Simulation summary

Task: estimate the DFT (r2SCAN) result for CaLaMgTaO6 (Pc) (remark: signs depend on the cell's orientation).
Answer: r42 (ionic) -2.59 pm/V, r23 (ionic) -2.32 pm/V, r51 (ionic) 2.02 pm/V, r13 (ionic) 1.96 pm/V, r11 (ionic) -1.03 pm/V and r31 (ionic) 1.06 pm/V

Task: estimate the r²SCAN+rVV10 result for Cs<sub>2</sub>PaI<sub>5</sub>Cl (I4mm, No. 107) (remark: has imaginary modes).
Answer: most negative vibrational frequency of the lattice -21 cm⁻¹, maximum phonon wavenumber 291 cm⁻¹ and maximum ω<sub>LO</sub>(Γ) 291 cm⁻¹

Q: What does DFT (r2SCAN) give for Mg<sub>31</sub>ZnO<sub>32</sub> (Pm-3m, No. 221)?
A: The root-mean-square displacement of Mg along one axis at 298 K is 0.063 Å, the root-mean-square displacement of Zn along one axis at 298 K is 0.066 Å and the root-mean-square displacement of O along one axis at 298 K is 0.063 Å.

Q: What does HSE06 + spin-orbit coupling give for free holes in CaLa<sub>2</sub>PdO<sub>6</sub> (P2<sub>1</sub>/c, No. 14)?
A: The thermopower at 600 K for a doping level of 1e+18 cm⁻³ is 792 μV/K, the thermopower at 600 K for a doping level of 1e+19 cm⁻³ is 593 μV/K, the thermopower at 600 K for a doping level of 1e+20 cm⁻³ is 395 μV/K and the thermopower at 600 K for a doping level of 1e+21 cm⁻³ is 199 μV/K.

Task: estimate the DFT (r2SCAN) result for LiTa<sub>3</sub>O<sub>8</sub> (P2<sub>1</sub>/c, No. 14).
Answer: frequency of the highest polar LO mode 927 cm⁻¹

Task: estimate the DFT (r2SCAN) result for VIrGe (F-43m, No. 216) (temp. 600 K).
Answer: cubic anharmonic force as a percentage of the harmonic force at classical thermal displacements 19, percent 4-phonon contribution to τ⁻¹ of heat-carrying phonons 7 and coherences' conductivity κ<sub>C</sub> as a percentage of total lattice thermal conductivity 1

Q: What does r²SCAN + spin-orbit coupling give for LaAgZnAs2 (P3m1) (remark: The undoped crystal's own electrons and holes change the coefficient by 10 μV/K or more up to 10¹⁸ per cm³ at 600 K and up to 10¹⁹ at 900 K, and the second set's often at heavier doping and lower temperature too. Those values hang on the gap, and on giving electrons and holes the same relaxation time. r2SCAN usually makes a gap too narrow. HSE06 gives these bands a gap of 0.71 eV)?
A: The a-axis electrical conductivity per relaxation time σ/τ of the undoped material at 300 K is 4.9e-05 ×10¹⁸ per Ω m s, the a-axis electrical conductivity per relaxation time σ/τ of the undoped material at 600 K is 0.026 ×10¹⁸ per Ω m s, the a-axis electrical conductivity per relaxation time σ/τ of the undoped material at 900 K is 0.34 ×10¹⁸ per Ω m s, the c-axis electrical conductivity per relaxation time σ/τ of the undoped material at 300 K is 3.8e-05 ×10¹⁸ per Ω m s, the c-axis electrical conductivity per relaxation time σ/τ of the undoped material at 600 K is 0.020 ×10¹⁸ per Ω m s and the c-axis electrical conductivity per relaxation time σ/τ of the undoped material at 900 K is 0.23 ×10¹⁸ per Ω m s.

Task: estimate the r²SCAN + spin-orbit coupling result for K3Cu3P2 (R-3m) (remark: The undoped crystal's own electrons and holes change the coefficient by 10 μV/K or more up to 10¹⁸ per cm³ at 900 K, and the second set's often at heavier doping and lower temperature too. Those values hang on the gap, and on giving electrons and holes the same relaxation time. r2SCAN usually makes a gap too narrow. HSE06 gives these bands a gap of 2.08 eV).
Answer: Seebeck tensor component S<sub>aa</sub> at 900 K without doping -619 μV/K and undoped c-axis Seebeck coefficient at 900 K -548 μV/K

Task: estimate the DFT (r2SCAN) result for Hf<sub>5</sub>MnZn<sub>4</sub> (P4/mmm, No. 123).
Answer: electrical resistivity along the a axis at 300 K 24 μΩ cm and ρ (I ∥ c) at 300 K 110 μΩ cm

Q: What does DFT (r2SCAN) give for ScRh<sub>3</sub>O<sub>6</sub> (Cmmm, No. 65)?
A: The atomic volume is 11.1 Å3/atom.

Task: estimate the HSE06 + spin-orbit coupling result for free holes in SrTa<sub>2</sub>O<sub>3</sub>(PO<sub>4</sub>)<sub>2</sub> (R-3m, No. 166).
Answer: thermopower at 900 K for a doping level of 1e+18 cm⁻³ 823 μV/K, thermopower at 900 K for a doping level of 1e+19 cm⁻³ 625 μV/K, thermopower at 900 K for a doping level of 1e+20 cm⁻³ 426 μV/K and thermopower at 900 K for a doping level of 1e+21 cm⁻³ 228 μV/K

In the lab, CaTiO3 (Pnma) shows a density of 4 g/cm³.
Task: estimate the DFT (r2SCAN) result for tetragonal calcium titanate (I4/mcm, No. 140).
Answer: energy above hull (E<sub>hull</sub>) 18 meV/atom, cohesive energy 6.49 eV/atom and density ρ 4.04 g/cm3

Q: What does HSE06 + spin-orbit coupling give for negative charge carriers (e⁻) in CsSnPS<sub>4</sub> (Pnma, No. 62)?
A: The thermopower at 900 K for a doping level of 1e+18 cm⁻³ is -709 μV/K, the thermopower at 900 K for a doping level of 1e+19 cm⁻³ is -510 μV/K, the thermopower at 900 K for a doping level of 1e+20 cm⁻³ is -312 μV/K and the thermopower at 900 K for a doping level of 1e+21 cm⁻³ is -116 μV/K.

Task: estimate the DFT (r2SCAN) result for o-zirconium(IV) nitride (remark: without LO-TO splitting).
Answer: highest optical phonon frequency at Γ 779 cm⁻¹

Task: estimate the HSE06 + spin-orbit coupling result for negative charge carriers (e⁻) in CdAlCl<sub>4</sub> (P-1, No. 2).
Answer: thermopower at 600 K for a doping level of 1e+18 cm⁻³ -549 μV/K, thermopower at 600 K for a doping level of 1e+19 cm⁻³ -353 μV/K, thermopower at 600 K for a doping level of 1e+20 cm⁻³ -169 μV/K and thermopower at 600 K for a doping level of 1e+21 cm⁻³ -39 μV/K

Task: estimate the DFT (r2SCAN) result for Zr<sub>3</sub>ZnO (Cmcm, No. 63).
Answer: intrinsic resistivity at 300 K 55.0 μΩ cm